| formula | symmetry | case | theory | root-mean-square displacement of the atoms from their lattice sites [Å] | largest principal strain against the perfect crystal at equal volume (in any cell, uncertain by up to 2 points) [%] |
|---|---|---|---|---|---|
| TiSi2 | Fddd | randomly placed Ag atoms on Ti sites, 2.9 per 100 lattice sites, or 9% of the Ti sites | PBEsol | 0.07 | 0.5 |
| cobalt disilicide | Fm-3m, cubic | silver atoms randomly occupying cobalt lattice sites, c = 5.8/100 per lattice site, or 17% relative to Co sites only | PBEsol | 0.14 | 1.0 |
| rhodium metal | Fm-3m, cubic | magnesium atoms randomly occupying rhodium lattice sites, 12.0 defects per 100 lattice sites | PBEsol | 0.04 | 0.1 |
| aluminum | Fm-3m, cubic | rhenium atoms randomly occupying aluminum lattice sites, 12.0 defects per 100 lattice sites | PBEsol | 0.13 | 0.7 |